Computed values

Mg2CoZn2Ag (space group C2/m) by r2SCAN+rVV10 → density of electronic states g(E) within roughly 0.2 eV on either side of the Fermi level 0.407 states/eV per atom
Mo3Au2 (space group I4/mmm) by r²SCAN → ρ 13.77 g/cm3, mean nearest-neighbour (NN) spacing 2.704 Å, cell parameter a 3.346 Å, cell length c 14.68 Å, mean distance d_avg of the 14 nearest atoms from the Mo site 2.939 Å
Pd2Au2Sn (space group I4/mmm) by PET-OMAD-S (machine-learned potential) → min. optical phonon freq. at Γ (imag. as negative) 79.86 1/cm
LaYSeP (space group R3m) by PET-MAD-S 1.6 (machine-learned potential) (remark: without LO-TO splitting) → ω_max(Γ) 262 1/cm
B2AsSb (space group R3m) by WC → calculated energy band gap 0.79 eV
Cu2Hg2Ga2TeS5 (space group P1) by r²SCAN → formation energy from the elements -0.47 eV/atom
Ca2SnO4 (space group Pbam) by AM05 → min. optical phonon freq. at Γ (imag. as negative) 105.6 1/cm
PbCdSSe (space group P63mc), at 1 GPa by r2SCAN+rVV10 → average volume per atom 27.5 Å³/atom